First-principles data

the third intermediate in the aqueous cleavage of the Si-N bond of Si(OH)3-NH2 (a cluster model of silicon nitride) by F⁻ (2 further explicit waters, etchant at 1 mol/L, associative path; at this point: adduct) was studied in B3LYP-D4/C-PCM, where its Si–N distance to the leaving group equals 2.021 Å, its new Si–F bond length equals 1.743 Å and its ∠(new ligand–central atom–leaving group) equals 171 deg.